Calculated properties

DFT-LDA gives a tetragonal Ir4 Nb5 Pd1(110) slab in P4/mmm, tetragonal (6.0 Å film) a DOS within ~0.2 eV of EF of 0.965 states/eV per atom.

AM05 gives Hf substituting for Sc in ScCo in Pm-3m (1 in 16) (remark: doubtful: it includes the strain energy of another functional's geometry) a substitution energy of -0.33 eV.

r²SCAN gives hexagonal Co3 Nb2 Ru1 in P6_3/mmc, hexagonal a DOS within ~0.4 eV of EF of 1.142 states/eV per atom, a spin polarisation near the Fermi level of -14.31 % and a maximum spin magnetic moment on a single atom of 1.592 μ_B.

BEEF-vdW gives Ni2B in I4/mcm a DOS within ~0.4 eV of EF of 0.651 states/eV per atom.

r²SCAN predicts that a neutral missing copper atom (VCu) (next to 4 Al, 4 Cu and 4 Nb) in tetragonal Al3 Cu3 Nb1 Ta1 in P4mm, tetragonal (32-atom cell) has a mean outward NN displacement Δr around the defect of -0.030 Å and a maximum atomic displacement in the host lattice of 0.136 Å.

r²SCAN gives the (010) surface of Sr2Pt2InSn3 in Cm (4.4 Å film) a vacuum work function of 3.83 eV.

r²SCAN predicts that a tetragonal Bi2 O1 Sr4(100) slab in I4mm, tetragonal (7.5 Å film) has a calculated band gap of 0.00 eV.

r²SCAN gives tetragonal Cs1 H8 Pd2 Rb3 in P-4, tetragonal a Debye temperature ΘD from the average sound velocity of 159.9 K.

r²SCAN predicts that a neutral missing arsenic atom (VAs) in hexagonal As3 Ir6 Si1 Sr1 in P-6m2, hexagonal (33-atom cell) has a mean outward NN displacement Δr around the defect of 0.011 Å and a maximum atomic displacement in the host lattice of 0.189 Å.

HSE gives a tungsten dopant on a strontium site (WSr) in orthorhombic O4 Sn1 Sr2 in Cmce, orthorhombic (1 in 8) (remark: doubtful: it includes the strain energy of another functional's geometry) a substitution energy of 6.43 eV.

r²SCAN+rVV10 predicts that O substituting for N in MoN in Pm-3m (1 in 12) has a DOS within ~0.4 eV of EF of 0.360 states/eV per atom.

r²SCAN gives a tetragonal Ca4 In1 Zn3(100) slab in I4/mmm, tetragonal (13.0 Å film) a mean nearest-neighbour distance of 3.115 Å, a slab thickness between the outermost nuclei of 10.64 Å and a minimum distance between any two atoms of 3.005 Å.

HSE predicts that a hexagonal Pd1 Y1 Zn1(10-10) slab in P-62m, hexagonal (18.7 Å film) (remark: doubtful: it includes the strain energy of another functional's geometry) has a surface energy per unit area of 1.35 J/m^2.

rigid-ion Morse (force field) gives orthorhombic Ba1 Mg2 O7 Ti2 in Cmm2, orthorhombic a K0 of 126 GPa.

BLYP predicts that a rhombohedral Ba1 H4 Ti1(11-20) slab in R-3m, rhombohedral (3.4 Å film) has a vacuum work function of 0.68 eV.

HSEsol gives a rhombohedral Ir1 Ni1 Sr1 Zn1(11-20) slab in R3m, rhombohedral (8.4 Å film) a calculated band gap of 0.00 eV.

rVV10 gives Sn2Mo2S5Se3 in Cm a calculated band gap of 0.17 eV.

HSE12+SOC gives Ba3MgGe2 in Ibam a calculated band gap of 0.66 eV.

DFT-LDA predicts that a cubic Ag1 Pd2 Sb1(110) slab in Fm-3m, cubic (9.1 Å film) has a vacuum work function of 4.93 eV.

DFT-LDA predicts that neutral interstitial hydrogen (H_i) in AlB2-type BaGa2 in P6/mmm, hexagonal (24-atom cell, Ba-rich) has an energy of formation of -0.53 eV.

HSE predicts that a silver dopant on a vanadium site (Ag_V) in cubic HfV2O7 in Pa-3, cubic (1 in 8) has a calculated largest energy gap near the Fermi level of 2.498 eV, a calculated energy of the lowest unoccupied state relative to the highest occupied state of 2.498 eV, a total spin moment ms of the cell of 2 μ_B and a maximum spin magnetic moment on a single atom of 0.857 μ_B.

HSE gives a monoclinic Fe4 Ga1 Zn1(100) slab in C2/m, monoclinic (10.5 Å film) a magnetic moment of 1.86 μ_B/atom.

r²SCAN predicts that tetragonal Ag1 La2 Ni4 P3 in P-4m2, tetragonal has an a of 4.108 Å and a c lattice constant of 9.496 Å.

MGGAC predicts that a trigonal N1 O2 Ti6(11-20) slab in P-31m, trigonal (7.7 Å film) has a vacuum work function of 3.65 eV.